We ran r²SCAN+rVV10 on ordered CdTe0.25Se0.5S0.25 (I-42m) and found that its shear elastic modulus is 15 GPa and its Young's modulus E is 40 GPa. When zinc orthogermanate (Zn2GeO4) (Pnma) is calculated with r²SCAN+rVV10, the shear elastic modulus is 30 GPa and the Young's modulus E is 78 GPa.